Calculated properties

We ran r2SCAN meta-GGA on Heusler LiNi2Ge in Fm-3m and found that its E_form is -0.32 eV atom⁻¹.